| Formula | Space group | System | Functional | Remark | Computed band gap [eV] | experimental value |
|---|---|---|---|---|---|---|
| CaAl2Si2-type Mg2BaAs2 | - | - | PBE | - | 1.1 | - |
| Zn2Mg3O5 | C2/m, #12 | -1.6% (001) biaxial strain | PBEsol | - | 2.4 | - |
| SnAu4Sb | R3, #146 | - | RPBE | - | 0.0 | - |
| ZnCu | R-3m, #166 | +1.5% (0001) biaxial strain | PBE | - | 0.0 | unstrained ZnCu (Pm-3m): band gap 0 eV (metallic, no gap) |
| cubic SnBaO3 | Pm-3m, #221 | - | vdW-DF-cx | - | 0.2 | band gap 3.1 eV (perovskite) |
| SiGe | R3m, #160 | -2% (11-20) biaxial strain | PBEsol | doubtful: the gap is so narrow that the bands may be crossed or inverted | 0.0 | Si0.5Ge0.5 (alloy, amorphous): optical gap 1.45 eV (film, hydrogenated a-Si,Ge:H, about 50 at.% Ge, glow discharge, Tauc plot) |
| Ga3PO7 | R3m, #160 | +3% (0001) biaxial strain | HSE06@PBE | - | 4.4 | - |
| Sn3Sr2BaO9 | P-3m1, #164 | - | PBE | - | 0.3 | - |
| AlCrTiC | P-3m1, #164 | -2% (0001) biaxial strain | PBEsol | - | 0.0 | - |
| FeMnSe2 | P-3m1, #164 | -2.4% [0001] uniaxial strain, lateral dimensions fixed | PBE | - | 0.0 | - |
| Ta2LuScO8 | P2, #3 | - | PBEsol | - | 3.9 | - |
| InGaAsSb | Pmm2 | -1.2% biaxial strain in the (100) plane | PBEsol | - | 0.0 | - |
| ZnTe | P63mc | - | HSE06@PBE | - | 2.2 | ZnTe (F-43m): band gap 2.26 eV (298 K) |
| CdSeO4 | Cmcm, #63 | - | HSE06@PBE | - | 3.5 | - |
| PdBaO2 | P4/mmm, #123 | - | PBEsol | - | 0.0 | - |
| Al3InSc2N6 | C2/m, #12 | - | LDA | - | 1.8 | - |